Calculated properties

Calculations on antipolar HfO2, orthorhombic, SG 61 (Pbca) (clamped to the polar phase's (001) plane at -1% biaxial strain, in its own lowest orientation) with LDA (remark: not checked against measurements) yield a relative energy (polar Pca2_1 film = 0) of -23.8 meV per formula unit.
Calculations on the gas-phase ion-pair formation e⁻ + Ga(allyl)Me → GaMe⁺ + allyl⁻ + e⁻ with PBE0-D3(BJ)//ωB97X-D3(BJ) (remark: not checked against measurements) yield a thermodynamic threshold energy at 0 K of 8.14 eV.
With r2SCAN with half a core hole, we obtain for an O atom (neighbours Ga at 1.80 Å (which has 4 O), Zn at 1.92 Å (4 O), Zn at 1.98 Å (5 O)) in InGaZnO4 with an amorphous structure (defect-free, quenched sample 8, 1 eV broadening, energy scale calibrated to ZnO's measured peak) (remark: not checked against measurements; a learned potential made the glass) a cross section at the 1st of 2 maxima in the O K-edge NEXAFS spectrum of 0.89 Mb and an O K-edge absorption cross section at the 2nd of 2 peaks of 0.75 Mb.
Calculations on antipolar Pbca-Hf0.5Zr0.5O2 with 6.25% of the host cations replaced by tellurium (stress-free, one quasi-random Hf15Zr15Te2O64 cell) with r2SCAN+rVV10 yield a volume per cation of 33.62 Å³.
With r2SCAN+rVV10, we obtain for the ligand transfer F* + HI → I* + HF, which hands I to a top Si atom (originally bonded to 3 O and 1 F) on F-covered α-cristobalite SiO2(101), 4.9 F per nm² (1.63 nm² cell) (remark: this method missed its lab check on barriers) a reaction barrier with respect to the adsorbed reactant of 1.94 eV, a ΔE_TS (relative to the separated reactants) of 1.70 eV, a reverse activation energy from the adsorbed products of 1.19 eV and an E_a,overall (largest rise from any state to a later one, incl. desorption) of 1.94 eV.
With CCSD(T)//ωB97X-D3(BJ), we obtain for the protonolysis reaction WCl5(g) + HI(g) → WCl4I(g) + HCl(g) (remark: the same calculation in ωB97M-V missed its lab check on transition metals' reaction enthalpies; strong spin-orbit coupling is left out) a ΔH of reaction at 298 K of -11.3 kJ mol⁻¹.
With r2SCAN+rVV10, we obtain for the reaction H2Se(g) → SeH* + H* (dissociative adsorption) at the two atoms of one dimer (bare Si and bare Si) on otherwise Cl-covered Si(001) with a (2×1) reconstruction (2.36 nm² cell) a d(Se–Si) at the TS (bond formed) of 2.47 Å, a d(H–Si) at the TS (bond formed) of 2.26 Å, a R(Se-H) in the transition-state geometry, bond broken of 1.59 Å and a lower bound on ν_imag at the transition state of 280 cm-1.
Calculations on an ordered monolayer of the carboxylic acid C13H26O2 (R-COOH → RCOO* + ½ H2, R = dodecyl) on bare Ag(111) (5.56 molecules per nm², 2 per cell) with optB88-vdW on rev-vdW-DF2 geometries (remark: not checked against measurements) yield an average reaction energy per adsorbate (uncoated surface and gas as reference, negative = favourable) of -1.77 eV.
With rev-vdW-DF2//r2SCAN+rVV10, we obtain for the reaction Ni(CO)* + 2 Cl* → Ni vacancy + NiCl2(CO)(g) at a top Ni atom (originally bonded to 5 Cl) on NiCl2(10-14) (1.44 nm² cell) (remark: not checked against measurements; another spin state is close in energy) an E_des(etch product) of 2.67 eV.
With optB88-vdW//rev-vdW-DF2, we obtain for the reaction WO3* → WO2* + O* on W(110) (remark: this method puts whole depositions too far uphill) a Δ_rE for separately adsorbed species of -1.03 eV.
Calculations on the reaction Hf(NEtMe)4 → Hf(NEtMe)3* + NEtMe* (dissociative adsorption) on bare (0001)-oriented α-Al2O3 substrate (1.37 nm² cell) with rev-vdW-DF2//r2SCAN+rVV10 (remark: not checked against measurements) yield an adsorption energy before reaction, E(adsorbed) − E(separated) of -5.59 eV, a reaction energy ΔE, separated reactants → product of -5.20 eV and a reaction energy for the lowest-energy site found, from separated reactants to product of -5.65 eV.
Calculations on wurtzite AlN with B on 8.33% of the cation sites ((0001) film at -3% biaxial strain, one quasi-random Al44B4N48 cell) with GGA-PBEsol (remark: the same calculation in r2SCAN+rVV10 missed its lab check) yield an optical dielectric constant normal to the c-axis of 4.55 and an ε∞ (E ∥ c) of 4.87.
Calculations on the gas-phase reaction cyclo[C(CH2CH3)(SiH3)CHCHCHCH] → cyclo[C(SiH3)CHCHCHCH] + C2H5 with a collision-limit estimate on CCSD(T)//PBE0-D3(BJ) with Lindemann falloff (remark: not checked against measurements) yield an upper bound on the rate constant as log10(k/s⁻¹), 300 °C, 100 Pa N2 of -6.2.
Calculations on bis(cyclopentadienyl)cobalt adsorbed on a full inhibitor layer of acetylacetone (enol) (bound by Hacac → C5H7O2* + ½ H2; 2.7 per nm²), less one molecule per cell, on bare Cu(111) (1.48 nm² cell) with optB88-vdW//r2SCAN+rVV10 (remark: not checked against measurements) yield a non-dissociative adsorption energy (negative if bound) of -1.25 eV.
Calculations on SiCl(CH3)3* → Si(CH3)3* + Cl* on Ni(111) with r2SCAN+rVV10//rev-vdW-DF2 (remark: the same calculation in rev-vdW-DF2 missed its lab check) yield an E_a from the adsorbed reactant of 0.70 eV and a transition-state level on the energy profile, with the gas-phase reactant as zero of 0.00 eV.
With HSE06, we obtain for a Mg_Si-O_N pair in β-trisilicon tetranitride (in its lowest form at each charge) (remark: the supercell may bias an open shell's anisotropy; a charge isn't stable at this strain; not checked against measurements) a change in defect formation energy at -2% biaxial strain in the (001) plane for charge state +1, with the Fermi level at the VBM of 431 meV.
Calculations on polar orthorhombic (Pca21) Hf0.5Zr0.5O2 with Ba on 3.12% of the cation sites and compensating vacancies on 1.56% of the O sites (stress-free, one quasi-random Zr16Hf15BaO63 cell, single domain, axis 1 the long one and 3 along the polarization as counted from fluorite) with r2SCAN+rVV10 (remark: not checked against measurements) yield a stiffness coefficient C44 of 90 GPa, a stiffness coefficient C55 of 87 GPa and a stiffness coefficient C66 of 120 GPa.
With r2SCAN-D4/SMD//B3LYP-D4, we obtain for the hydrolytic cleavage by liquid water of the Si–O bond in Si(NH2)3-OSiH3 (a molecular model of SiO_xN_y) (3 further explicit waters, in pure water, associative path) (remark: this method missed its lab check; in ωB97M-V/SMD it lies below a neighboring minimum, so is no barrier from that side) a ΔG(separated reactants → TS2) at 25 °C with 2 H transfers in TS2 of 48.2 kJ mol⁻¹.
Calculations on fluorine trapped by the nitrogen vacancy in cubic ZrN (zirconium mononitride) in Fm-3m with RPBE on rescaled r2SCAN geometries (remark: not checked against measurements) yield a log₁₀(N_vac/N_host) for a trapped F fraction of 0.5 at T = 100 °C of -41.9, a log₁₀(N_vac/N_host) for a trapped F fraction of 0.5 at T = 400 °C of -23.7 and a log₁₀(N_vac/N_host) for a trapped F fraction of 0.5 at T = 800 °C of -15.3.
With HSE06 on r2SCAN geometries, we obtain for an O atom (bonded to 2 In and 2 Zn; 3.47 Å from the defect) at an O vacancy (charge 0; the missing O was bonded to 2 In and 2 Zn; nearest metals Zn at 1.8 Å, In at 1.9 Å, Zn at 2.2 Å, In at 2.5 Å and In at 2.9 Å) in In-Ga-Zn oxide (amorphous, 2:1:2 metal atomic ratio) (remark: such values missed their lab check; a learned potential made the glass; it may ionize in a larger cell; the sign means little, as η is near 1) a C_Q(¹⁷O) of 3.02 MHz.
Calculations on the reaction SnCl4(g) + H* → SnCl3* + HCl(g) (exchange with a surface group; the two bonds swap partners) at a surface Ge atom next to Si on hydrogen-terminated Si(001)-2×1 surface (2.36 nm² cell) with ωB97M-V//r2SCAN+rVV10 with a CCSD(T) cluster correction (remark: not checked against measurements; a lower path may exist) yield an activation energy with respect to the adsorbed reactant of 1.59 eV, an energy of the transition state above the separated reactants of 1.13 eV, a reverse activation energy from the adsorbed products of 1.97 eV and an E_a,overall incl. desorption (largest energy increase from any state to a later one) of 1.59 eV.
With optB88-vdW//rev-vdW-DF2, we obtain for the reaction Ru(EtCp)(dmpd)* + O* → Ru(EtCp)* + CH3C(CH2)CHC(CH2)(CH3)O* on Ru(10-15) (dmpd: 2,4-dimethylpentadienyl) (remark: the same calculation in rev-vdW-DF2 missed its lab check; the saddle is only one stage's, and another may be higher; a lower path, on which other bonds change too, may exist; the barrier may be far too high, as the path may not begin at the reactant's lowest pose; DFT didn't follow the whole path) an E_TS − E_IS, with the reactants adsorbed separately as the initial state of 3.49 eV.
Calculations on the first intermediate in the aqueous cleavage of the Si-Si bond of SiH2(OH)-Si(GeH3)3 (a cluster model of SiGe) by OH⁻ (3 further explicit waters, etchant at 1 mol/L, associative path; at this point: adduct) with B3LYP-D4/C-PCM yield a silicon–silicon separation along the bond to the leaving group of 2.388 Å.
Calculations on Zn substituting for Nb at the (112) coherent twin boundary in cubic Nb (niobium metal) in Im-3m (after sliding sideways from the ideal structure) with PBEsol on r2SCAN geometries (remark: not checked against measurements; the reference site may not be converged) yield an E_seg at the site nearest the fault plane, negative for binding of -0.104 eV.